Simulation summary

Formula; Space group; System; Functional; Result
TiOsFeAl; F4̄3m; +3.6% biaxial (001) strain at constant perpendicular cell length; DFT-LDA; "density of states within about 0.2 eV of the Fermi level 0.884 states/eV per atom; mean Fermi velocity 2.540 10⁵ m/s; spin polarisation near the Fermi level -51.86 %; largest spin moment on one atom 0.842 μB; magnetocrystalline anisotropy (positive for an easy axis) -0.130 meV/atom; magnetocrystalline anisotropy per volume (positive for an easy axis) -1.528 MJ/m³"
Mg3RuPd2InPb2; Amm2; -; GGA-PBEsol; "density of states within about 0.2 eV of the Fermi level 0.453 states/eV per atom; shear modulus (Hill average) 28.34 GPa; Young's modulus (Hill average) 76.83 GPa; Poisson's ratio (Hill average) 0.355; longitudinal speed of sound in a polycrystal 3.776 km/s; transverse speed of sound in a polycrystal 1.788 km/s"
Ru₂B₃; P6₃/mmc; at 5 gigapascals; r²SCAN-L; density of states within about 0.2 eV of the Fermi level 0.203 states/eV per atom
Nb₂PtCo₃; R3̄m; ε_[11̄00] = +2%, uniaxial; LDA (VWN); density of states within about 0.2 eV of the Fermi level 1.547 states/eV per atom
BaAgCl₆; C2/m; -; HSE; density of states within about 0.2 eV of the Fermi level 0.204 states/eV per atom
TiPtGe; P4/nmm; +2.25% biaxial strain in the (001) plane, other dimensions held; GGA-PBEsol; "density of states within about 0.2 eV of the Fermi level 0.350 states/eV per atom; energy relative to the unstrained cell 17.21 meV/atom; mean in-plane stress, positive in tension 6.568 GPa"
V₅Mn₄Cu; P4/mmm; at 6 gigapascals; r²SCAN; density of states within about 0.2 eV of the Fermi level 0.504 states/eV per atom
BaRh₃Sn₂; P6/mmm; -; MS0; density of states within about 0.2 eV of the Fermi level 0.338 states/eV per atom